At the r2SCAN level, VOF3 (P4_1, #76) shows an EFG tensor eigenvalue V_zz for V of -3.83 ×10²¹ V/m², an asymmetry parameter η of the V EFG tensor of 0.73, an absolute value of the nuclear quadrupole coupling constant of vanadium of 4.81 MHz, a highest-frequency V NQR line of 0.972 MHz, an EFG tensor eigenvalue V_zz for O of -2.22 ×10²¹ V/m² and an asymmetry parameter η of the O EFG tensor of 0.84.